Calculated properties

rev-vdW-DF2 gives the band of the Si-H stretch of SiH bonded to three Si (3 modes per cell) at the reacting site after the step Si-H* + MoO2Cl2 → Si-MoO2Cl* + HCl on Si(111), with one H on each top Si atom (1.2 nm² cell) (remark: the product may have lower forms) a mean harmonic wavenumber weighted by IR intensity of 2095 cm^-1.
r2SCAN+rVV10 predicts that the band of the bend of OH bonded to Hf and Zr (mixed with the Hf-O stretch of OH bonded to Hf and Zr; the lower in wavenumber of 2 such; one mode per cell) at the reacting site after the step Hf-O-H* + ZrCl4 → Hf-O-ZrCl3* + HCl (earlier: HfCl4 binds at O-H and loses Cl as HCl, then H2O replaces the grafted group's Cl with OH, releasing HCl (three times)) on OH-terminated α-cristobalite SiO2(101) with 4.9 single Si-OH groups per nm² (cell area 1.6 nm²) (remark: such values missed their lab check in r2SCAN+rVV10; the product may have lower forms) has a wave number (harmonic) of 478 cm^-1.
rev-vdW-DF2 predicts that the band of the antisymmetric C-H stretch of CH3 bonded to Si (the higher in wavenumber of 2 such; 3 modes per cell) at the reacting site after the step SiMe3(NMe2) → SiMe3* + NMe2* on clean α-Al2O3(0001) surface (cell area 1.4 nm²) (remark: such values missed their lab check in r2SCAN+rVV10; the product may have lower forms) has a mean harmonic wavenumber weighted by IR intensity of 3066 cm^-1.
HSE06 at r2SCAN's lattice gives interstitial O in tetragonal rutile tin(IV) oxide (charge 0, C2 symmetry, local vibrational mode: the only one, mainly a stretch of O-O) (remark: its lab check passed, but had no case like this) a wave number within the harmonic approximation of 1017 cm^-1.
PBEsol predicts that the band of the bend of CH bonded to two C and Hf (mixed with the C-C stretch of CH bonded to two C and Hf; the 3rd highest in wavenumber of 5 such; 2 modes per cell) at the reacting site after the step N-H* + HfCp(NMe2)3 → N-Hf(C5H5)(NMe2)2* + HNMe2 on (0001)-oriented β-Si3N4 with 6.0 NH2 and 6.0 NH surface species per nm² (cell area 1.5 nm²) (remark: such values missed their lab check in r2SCAN+rVV10; the product may have lower forms) has a mean harmonic wavenumber weighted by IR intensity of 1001 cm^-1.
r2SCAN gives N in an interstitial position in cubic diindium trioxide (charge 0, C1 symmetry, local vibrational mode: the 2nd highest of 3, an asymmetric In-N-In stretch) (remark: its lab check passed, but had no case like this; may lie within the host's longitudinal optical band) a wave number within the harmonic approximation of 642 cm^-1.
ωB97X-D3(BJ) predicts that gaseous TeF3⁻ (singlet, anion of: tellurium trifluoride) has a harmonic wavenumber of normal mode 1 of 6 in order of increasing frequency of 159 cm^-1, a harmonic wavenumber of normal mode 2 of 6 in order of increasing frequency of 180 cm^-1, a harmonic wavenumber of normal mode 3 of 6 in order of increasing frequency of 262 cm^-1, a harmonic wavenumber of normal mode 4 of 6 in order of increasing frequency of 435 cm^-1, a harmonic wavenumber of normal mode 5 of 6 in order of increasing frequency of 454 cm^-1 and a harmonic wavenumber of normal mode 6 of 6 in order of increasing frequency of 591 cm^-1.
RPBE predicts that a substitutional N atom in diamond-cubic germanium (at the measured lattice, charge +1, Td symmetry, local vibrational mode: the only one, 3-fold degenerate) has a harmonic vibrational frequency (64-site supercell, single k-point) of 392 cm^-1.
RPBE at r2SCAN's lattice predicts that antisite N on the Ga sublattice in alpha-gallium mononitride (charge +1, C3v symmetry, local vibrational mode: the 2nd highest of 5, mainly a stretch of N-N, degenerate, in a phonon gap) (remark: its lab check passed, but had no case like this) has a wave number within the harmonic approximation of 517 cm^-1.
r2SCAN+rVV10 gives the band of the bend of OH bonded to Hf (mixed with the torsion of OH bonded to Hf; the higher in wavenumber of 2 such; one mode per cell) at the reacting site after the step Mo(CO)6 → Mo(CO)5* + CO on hydroxyl-terminated monoclinic HfO2(-111) with 2.3 terminal and 2.3 bridged OH per nm² (cell area 1.3 nm²) (remark: such values missed their lab check in r2SCAN+rVV10; the product may have lower forms) a wave number (harmonic) of 779 cm^-1 and a harmonic vibrational frequency upon H-to-D isotopic substitution of 585 cm^-1.
ωB97X-D3(BJ) predicts that gaseous PHBr2⁺ (doublet, cation of: dibromophosphine) has a harmonic wavenumber of normal mode 1 of 6 in order of increasing frequency of 136 cm^-1, a harmonic wavenumber of normal mode 2 of 6 in order of increasing frequency of 443 cm^-1, a harmonic wavenumber of normal mode 3 of 6 in order of increasing frequency of 556 cm^-1, a harmonic wavenumber of normal mode 4 of 6 in order of increasing frequency of 627 cm^-1, a harmonic wavenumber of normal mode 5 of 6 in order of increasing frequency of 854 cm^-1 and a harmonic wavenumber of normal mode 6 of 6 in order of increasing frequency of 2477 cm^-1.
PBEsol gives the band of the bend of SiH bonded to Ge and two Si (2 modes per cell) at the reacting site after the step AsH3(g) → AsH2* + H* (at the two atoms of one dimer (bare Si and bare Si)) on clean Si0.5Ge0.5(001)-2×1 (cell area 2.5 nm²) (remark: the product may have lower forms) a mean harmonic wavenumber weighted by IR intensity of 582 cm^-1.
r2SCAN predicts that the vacancy–H complex (V_As–H_i) in zinc-blende aluminium arsenide [F-43m] (charge -2, Cs symmetry, local vibrational mode: the 4th highest of 4, mostly of atoms other than the defect's H, in a phonon gap) (remark: its lab check passed, but had no case like this) has a wave number within the harmonic approximation of 285 cm^-1.
r2SCAN+rVV10 gives the band of the bend of NH bonded to three Al (the higher in wavenumber of 2 such; one mode per cell) at the reacting site before the step N-H* + Hf(NEtMe)4 → N-Hf(NEtMe)3* + HNEtMe on AlN(10-10) fully covered with Al–NH2 and N–H groups (one adsorbate per top-layer Al or N) (cell area 0.9 nm²) a wave number (harmonic) of 995 cm^-1 and a harmonic vibrational frequency upon H-to-D isotopic substitution of 761 cm^-1.
r2SCAN predicts that antisite Si on the C sublattice in 4H-carborundum [P6_3mc] (4H polytype, charge +1, nearly C3v symmetry, local vibrational mode: the only one, in a phonon gap) (remark: its lab check passed, but had no case like this; may depend on the cell's size and k-points) has a wave number within the harmonic approximation of 670 cm^-1 and a harmonic vibrational frequency with silicon-30 substituted for the defect's silicon-28 atom of 660 cm^-1.
HSE06 predicts that C on S's site next to Ti on Mo's site in 2H-MoS2 [P63/mmc] (2H polytype, at the measured lattice, charge -1, Cs symmetry, local vibrational mode: the 3rd highest of 3) (remark: may lie within the host's longitudinal optical band) has a wave number within the harmonic approximation of 518 cm^-1.
PBEsol at r2SCAN's lattice gives the P–H complex (P_Si–H_i) in zircon-type hafnium(IV) silicate (charge -2, C1 symmetry, local vibrational mode: the 2nd highest of 2, a bend or wag of H across its bonds to Si and Si) (remark: the structure may be metastable in r2SCAN) a wave number within the harmonic approximation of 1298 cm^-1.
r2SCAN predicts that C on O's site in MgO [Fm-3m] (charge -2, Oh symmetry, local vibrational mode: the only one, 3-fold degenerate) (remark: its lab check passed, but had no case like this) has a wave number within the harmonic approximation of 787 cm^-1 and a harmonic frequency with ¹³C substituted for ¹²C at the defect C atom of 763 cm^-1.
ωB97X-D3(BJ) predicts that gaseous Ta(SH)⁺ (quartet, cation of: (sulfanyl)tantalum) has a harmonic wavenumber of normal mode 1 of 3 in order of increasing frequency of 440 cm^-1, a harmonic wavenumber of normal mode 2 of 3 in order of increasing frequency of 507 cm^-1 and a harmonic wavenumber of normal mode 3 of 3 in order of increasing frequency of 2641 cm^-1.
ωB97X-D3(BJ) predicts that gaseous BrCN⁻ (doublet, anion of: cyanogen bromide) has a harmonic wavenumber of normal mode 1 of 4 in order of increasing frequency of 67 cm^-1, a harmonic wavenumber of normal mode 2 of 4 in order of increasing frequency of 72 cm^-1, a harmonic wavenumber of normal mode 3 of 4 in order of increasing frequency of 233 cm^-1 and a harmonic wavenumber of normal mode 4 of 4 in order of increasing frequency of 2219 cm^-1.
ωB97X-D3(BJ) gives gaseous SiCl(OH) (name: chloro(hydroxo)silicon) a harmonic wavenumber of normal mode 1 of 6 in order of increasing frequency of 271 cm^-1, a harmonic wavenumber of normal mode 2 of 6 in order of increasing frequency of 490 cm^-1, a harmonic wavenumber of normal mode 3 of 6 in order of increasing frequency of 520 cm^-1, a harmonic wavenumber of normal mode 4 of 6 in order of increasing frequency of 798 cm^-1, a harmonic wavenumber of normal mode 5 of 6 in order of increasing frequency of 912 cm^-1 and a harmonic wavenumber of normal mode 6 of 6 in order of increasing frequency of 3864 cm^-1.
r2SCAN+rVV10 gives the band of the bend of SiH bonded to two Ge and Si (2 modes per cell) at the reacting site after the step SiH2Cl2(g) → SiHCl2* + H* (at the two atoms of one dimer (bare Si and bare Si)) on clean Si0.25Ge0.75(001)-2×1 (cell area 2.5 nm²) (remark: the product may have lower forms) a mean harmonic wavenumber weighted by IR intensity of 610 cm^-1 and a harmonic vibrational frequency upon H-to-D isotopic substitution of 458 cm^-1.
HSE06 at r2SCAN's lattice predicts that C on O's site next to interstitial H in monoclinic ZrO2 [P21/c] (charge +3, at a 3-fold site of O, C1 symmetry, local vibrational mode: the highest of 5, mainly a stretch of C-H) has a wave number within the harmonic approximation of 3123 cm^-1.
ωB97X-D3(BJ) gives gaseous CoBr2⁺ (quintet, cation of: cobalt dibromide) (remark: a ground state's spin is unsure) a harmonic wavenumber of normal mode 1 of 4 in order of increasing frequency of 39 cm^-1, a harmonic wavenumber of normal mode 2 of 4 in order of increasing frequency of 41 cm^-1, a harmonic wavenumber of normal mode 3 of 4 in order of increasing frequency of 215 cm^-1 and a harmonic wavenumber of normal mode 4 of 4 in order of increasing frequency of 398 cm^-1.
rev-vdW-DF2 predicts that the band of the bend of CH bonded to two C and Ru (mixed with the skeletal bend at CH bonded to two C and Ru; the 5th highest in wavenumber of 7 such; one mode per cell) at the reacting site after the step aniline → NHPh* + H* (aniline dissociates at a bond to H) on Ru(0001) (clean) (cell area 1.0 nm²) (remark: such values missed their lab check in r2SCAN+rVV10; the product may have lower forms) has a wave number (harmonic) of 960 cm^-1.